Task: estimate the DSH+SOC result for MgHg2Zn3Te6 in Pmm2 (at 4 GPa).
Answer: calculated band gap 1.7 eV

Q: What does r²SCAN give for Lu2Re2C3 in C2/m?
A: The volume is 14 Å³/atom.

Q: What does PET-OMAD-S (machine-learned potential) give for AuZnInSe3 in Cm (P1 ordering, 57% unlike pairs)?
A: The formation energy is -0.4 eV/atom.

Task: estimate the PBEsol result for TiNb4Mo in F-43m.
Answer: calculated band gap 0.0 eV